First-principles data

We ran SOGGA11 on C1 O2 in Cmce, no. 64 and found that its theoretical minimum direct energy gap is 7.911 eV.

When Br3 Pb1 Tl1 in Pnma, no. 62 is calculated with PBEsol, the ΔEf is -0.99 eV/atom.

When Nb4Mo3Ru2 in P-3m1 is calculated with vdW-DF-cx, the theoretical Eg is 0.00 eV.

We ran r2SCAN on Co6 Rh1 in C2/m, no. 12 (+1.5% (001) biaxial strain) and found that its longest Co bond length in the first coordination shell is 2.595 angstrom and its lattice strain Δd/d0 of the (001) planes is -0.901 %.